Computed values

r2SCAN meta-GGA run on Ta3AsP2 (P-6m2) finished: unit-cell edge length a = 3.345 Å, c = 10.09 Å, mass per unit volume = 11.55 g/cm^3, mean nearest-neighbor separation = 2.544 Å, minimum nearest-neighbour distance = 2.526 Å
rev-vdW-DF2 run on Sb2SeTe2 (P2/m) finished: average distance d_avg from Se to the 3 nearest atoms = 2.840 Å
GGA-PBEsol run on ScAuSnS2Se (Cmcm), (010) surface, 7.0 Å film finished: valence band maximum below the vacuum level = 5.28 eV
GGA-PBEsol run on Sn2RhZnSr (100) surface (P4/nmm), slab thickness = 4.6 Å finished: surface energy σ = 0.76 J/m2
HISS run on Sn2WTi7C4P2 (P3m1), middle pair (remark: doubtful: it includes the strain energy of another functional's geometry) finished: pair association energy (negative favors association) = 0.047 eV
HISS run on SnGe3S2Se2 (R3m) finished: calculated largest eigenvalue gap in the neighborhood of the Fermi level = 0.352 eV, calculated HOMO-LUMO gap = 0.352 eV
r2SCAN meta-GGA run on PbClI (100) surface (P4/nmm), slab thickness = 11.8 Å finished: calculated direct band gap = 2.872 eV
EAM (force field) run on AuPd2Pt (11-20) surface (C2/m), slab thickness = 5.6 Å finished: surface energy σ = 1.78 J/m2
GGA-PBEsol run on ordered Ba0.8Ca0.2F2 (I4/m) finished: lowest optical phonon frequency at Γ (imaginary shown as negative) = 88.75 cm⁻¹
GGA-PBEsol run on LaMnIn5 (P4/mmm) finished: magnetization M = 0.40 μB/atom
r2SCAN meta-GGA run on SrHfO3 (strontium hafnate) (Cmcm), point defect Cd_Sr (8-fold site), substituted fraction x = 1/8 finished: calculated largest eigenvalue gap in the neighborhood of the Fermi level = 3.896 eV, calculated HOMO-LUMO gap = 3.896 eV [experimental value: undoped SrHfO3 (cubic perovskite, Pm-3m): band gap 6.1 eV]
HSE06 hybrid DFT run on GaRhU (P-62m), point defect Pb_Ga, 11.1% Pb-doped finished: density of states within about 0.4 eV of the Fermi energy = 0.476 states/eV per atom, spin polarisation in the vicinity of the Fermi level = 2.59 %, M_tot per cell = 20.19 μ_B, maximum local spin moment = 2.008 μ_B
r2SCAN meta-GGA run on AlIr2HfSr (100) surface (I-4m2), slab thickness = 8.5 Å finished: mean nearest-neighbor separation = 2.650 Å, film thickness measured between the outermost atomic centers = 6.452 Å, minimum nearest-neighbour distance = 2.472 Å
PET-OMAD-S (machine-learned potential) run on SiAs (silicon arsenide), point defect V_Si⁰ (site 2 of 3) in a sheet, 36-atom cell, As-rich growth conditions finished: E_form = 1.77 eV
r2SCAN meta-GGA run on MoTaN (11-20) surface (R3m), slab thickness = 5.9 Å finished: mean nearest-neighbor separation = 1.999 Å, film thickness measured between the outermost atomic centers = 4.893 Å, minimum nearest-neighbour distance = 1.894 Å
MGGAC run on AlGaFe (I4mm) finished: directional harmonic mean hole mass ⟨1/mh*⟩⁻¹ = 0.277 m_e